Computed values

Compound; Space group; System; Method; Result
InCu7O4; No. 10; -; r²SCAN+rVV10; formation energy -0.51 eV per atom
Pt2Ni2SiGe3; No. 6; uniaxial strain ∥ [001]: -0.5%; DFT (PBEsol); "longest distance from Pt to its first shell of neighbours 2.898 Å; mean transverse strain 0.179 %"